Simulation summary

The adsorbed product of the step ZnEt* → Zn* + Et* (earlier: ZnEt2 dissociates at its bond to Et) on pristine Co(0001) (coverage = 1.19/nm2) was studied in r2SCAN on r2SCAN+rVV10 geometries (remark: the product may have lower forms), where its Φ (with adsorbate) equals 3.62 eV.